{"formula": "WGeSi", "sg": "I4mm", "case": "(110) surface, 4.6 Å film", "xc": "GGA-PBE", "mean nearest-neighbour (NN) spacing [Å]": 2.538, "film thickness (nucleus to nucleus) [Å]": 3.050, "shortest interatomic distance [Å]": 2.483}
{"formula": "Ge7C", "sg": "P3m1", "case": "(11-20) surface, 9.5 Å film", "xc": "GGA-PBEsol", "mean nearest-neighbour (NN) spacing [Å]": 2.270, "film thickness (nucleus to nucleus) [Å]": 8.658, "shortest interatomic distance [Å]": 1.880}
{"formula": "orthorhombic LaTaN2O", "sg": "Fmmm, No. 69", "case": "(110) facet, 8.4 Å thick film", "xc": "GGA-PBEsol", "mean nearest-neighbour (NN) spacing [Å]": 2.061, "film thickness (nucleus to nucleus) [Å]": 7.454, "shortest interatomic distance [Å]": 1.872}
{"formula": "orthorhombic Fe3Co", "sg": "Cmmm, No. 65", "case": "(010) facet, 4.0 Å thick film", "xc": "GGA-PBE", "mean nearest-neighbour (NN) spacing [Å]": 2.397, "film thickness (nucleus to nucleus) [Å]": 1.979, "shortest interatomic distance [Å]": 2.328}
{"formula": "trigonal InGaAl2N4", "sg": "P3m1, No. 156", "case": "(11-20) facet, 8.1 Å thick film", "xc": "GGA-PBEsol", "mean nearest-neighbour (NN) spacing [Å]": 1.893, "film thickness (nucleus to nucleus) [Å]": 7.089, "shortest interatomic distance [Å]": 1.776}
{"formula": "orthorhombic Hf2TaC3", "sg": "Immm, No. 71", "case": "(010) facet, 9.1 Å thick film", "xc": "r2SCAN meta-GGA", "mean nearest-neighbour (NN) spacing [Å]": 2.214, "film thickness (nucleus to nucleus) [Å]": 6.898, "shortest interatomic distance [Å]": 2.085}
{"formula": "orthorhombic MoRuN2", "sg": "Pnnm, No. 58", "case": "(100) facet, 4.9 Å thick film", "xc": "GGA-PBE", "mean nearest-neighbour (NN) spacing [Å]": 2.070, "film thickness (nucleus to nucleus) [Å]": 3.684, "shortest interatomic distance [Å]": 2.066}
{"formula": "tetragonal ThOS", "sg": "P4/nmm, No. 129", "case": "(100) facet, 7.9 Å thick film", "xc": "r2SCAN meta-GGA", "mean nearest-neighbour (NN) spacing [Å]": 2.483, "film thickness (nucleus to nucleus) [Å]": 6.084, "shortest interatomic distance [Å]": 2.237}
{"formula": "L12 Fe3Pt", "sg": "Pm-3m", "case": "(111) surface, 4.2 Å film", "xc": "GGA-PBEsol", "mean nearest-neighbour (NN) spacing [Å]": 2.557, "film thickness (nucleus to nucleus) [Å]": 2.114, "shortest interatomic distance [Å]": 2.545}
{"formula": "monoclinic NdLaBr4", "sg": "C2/m, No. 12", "case": "2D sheet, 1 monolayer", "xc": "PBE+D3(BJ)", "mean nearest-neighbour (NN) spacing [Å]": 3.139, "out-of-plane distance between the outermost atoms [Å]": 3.485, "lattice parameter along the a axis [Å]": 3.678, "b-axis length [Å]": 7.430}
{"formula": "rock-salt NbC", "case": "(001) facet, 11.2 Å thick film", "xc": "GGA-PBE", "mean nearest-neighbour (NN) spacing [Å]": 2.185, "film thickness (nucleus to nucleus) [Å]": 9.083, "shortest interatomic distance [Å]": 2.102}
{"formula": "orthorhombic CrTaO4", "sg": "Cmmm, No. 65", "case": "(100) facet, 12.9 Å thick film", "xc": "GGA-PBEsol", "mean nearest-neighbour (NN) spacing [Å]": 1.909, "film thickness (nucleus to nucleus) [Å]": 12.22, "shortest interatomic distance [Å]": 1.812}
{"formula": "wurtzite AlN", "sg": "P63mc", "case": "(10-10) surface, 16.2 Å film", "xc": "GGA-PBEsol", "mean nearest-neighbour (NN) spacing [Å]": 1.857, "film thickness (nucleus to nucleus) [Å]": 14.29, "shortest interatomic distance [Å]": 1.768}
{"formula": "hexagonal AuCd", "sg": "P-6m2, No. 187", "case": "(11-20) facet, 6.1 Å thick film", "xc": "GGA-PBEsol", "mean nearest-neighbour (NN) spacing [Å]": 2.689, "film thickness (nucleus to nucleus) [Å]": 4.694, "shortest interatomic distance [Å]": 2.603}
{"formula": "NaCl-type CdS", "case": "(001) facet, 8.1 Å thick film", "xc": "DFT-LDA", "mean nearest-neighbour (NN) spacing [Å]": 2.625, "film thickness (nucleus to nucleus) [Å]": 5.401, "shortest interatomic distance [Å]": 2.581}
{"formula": "orthorhombic GaAlN2", "sg": "Pmc21, No. 26", "case": "(010) facet, 5.4 Å thick film", "xc": "GGA-PBEsol", "mean nearest-neighbour (NN) spacing [Å]": 1.832, "film thickness (nucleus to nucleus) [Å]": 3.498, "shortest interatomic distance [Å]": 1.815}
{"formula": "rhombohedral Ga5PAs4", "sg": "R3m, No. 160", "case": "(11-20) facet, 8.1 Å thick film", "xc": "GGA-PBE", "mean nearest-neighbour (NN) spacing [Å]": 2.437, "film thickness (nucleus to nucleus) [Å]": 6.666, "shortest interatomic distance [Å]": 2.349}
{"formula": "Ga3AsSb2", "sg": "Imm2", "case": "(010) surface, 19.3 Å film", "xc": "GGA-PBE", "mean nearest-neighbour (NN) spacing [Å]": 2.563, "film thickness (nucleus to nucleus) [Å]": 17.65, "shortest interatomic distance [Å]": 2.473}
{"formula": "Al3BN4", "case": "2D sheet", "xc": "GGA-PBEsol", "mean nearest-neighbour (NN) spacing [Å]": 1.619, "out-of-plane distance between the outermost atoms [Å]": 0.000, "lattice parameter along the a axis [Å]": 5.936, "average bond length from B to its 3 closest atoms [Å]": 1.515, "average bond length from Al to its 3 closest atoms [Å]": 1.786}
{"formula": "hexagonal TaCr2", "sg": "P63/mmc, No. 194", "case": "(10-10) facet, 12.6 Å thick film", "xc": "GGA-PBEsol", "remark": "doubtful", "mean nearest-neighbour (NN) spacing [Å]": 2.483, "film thickness (nucleus to nucleus) [Å]": 11.13, "shortest interatomic distance [Å]": 2.220}
{"formula": "α-SnS", "case": "(010) facet, 10.1 Å thick film", "xc": "GGA-PBE", "mean nearest-neighbour (NN) spacing [Å]": 2.558, "film thickness (nucleus to nucleus) [Å]": 7.864, "shortest interatomic distance [Å]": 2.472}
{"formula": "cubic NaTlGeF6", "sg": "F-43m, No. 216", "case": "(110) facet, 11.7 Å thick film", "xc": "GGA-PBEsol", "mean nearest-neighbour (NN) spacing [Å]": 1.969, "film thickness (nucleus to nucleus) [Å]": 11.41, "shortest interatomic distance [Å]": 1.798}
{"formula": "MnP-type PtSi", "case": "(001) facet, 8.9 Å thick film", "xc": "GGA-PBEsol", "mean nearest-neighbour (NN) spacing [Å]": 2.398, "film thickness (nucleus to nucleus) [Å]": 7.840, "shortest interatomic distance [Å]": 2.372}
{"formula": "rhombohedral GeSnSSe", "sg": "R3m, No. 160", "case": "(11-20) facet, 4.0 Å thick film", "xc": "r2SCAN meta-GGA", "mean nearest-neighbour (NN) spacing [Å]": 2.544, "film thickness (nucleus to nucleus) [Å]": 2.096, "shortest interatomic distance [Å]": 2.533}